At the r2SCAN+rVV10 level, an α-In2Se3-type monolayer of Ga2Se3 (at -4% biaxial strain, uniform polarization reversal at fixed lattice, at the transition state) (remark: not checked against measurements) shows a shortest Ga-Se distance (Ga with 6 neighbors) of 2.41 Å and a longest Ga-Se distance (Ga with 6 neighbors) of 3.22 Å.